DFT results

Calculations on monoclinic Nb₂Te₂S (space group P2₁/m) with r2SCAN meta-GGA yield a maximum ρλ over the transport axes of 89.7 ×10⁻¹⁶ Ω m². With r2SCAN meta-GGA, we obtain for Pd2AgAu8 (space group C2/m) an elastic stiffness constant C46 of 0.8 GPa. Calculations on orthorhombic K₂PO₃F (dipotassium monofluorophosphate) (space group Pnma) with r²SCAN shifted to the HSE06 gap yield a na(589 nm) of 1.49, a refractive index for 589 nm light polarised parallel to the b-axis of 1.51 and a nc(589 nm) of 1.51. Calculations on hexagonal Th-Cd compound ThCd₂ (space group P6/mmm) with r2SCAN meta-GGA yield a free-carrier plasma frequency of 5.25 eV, a root-mean-square Fermi velocity of 6.20 ×10⁵ m/s, a ρ0 × λ of 11.5 ×10⁻¹⁶ Ω m², a minimum plasma energy ħω_p of 3.48 eV, a largest principal plasma frequency of 7.65 eV and an electrical resistivity times electron mean free path (ρ·λ) for transport along the best axis of 5.70 ×10⁻¹⁶ Ω m².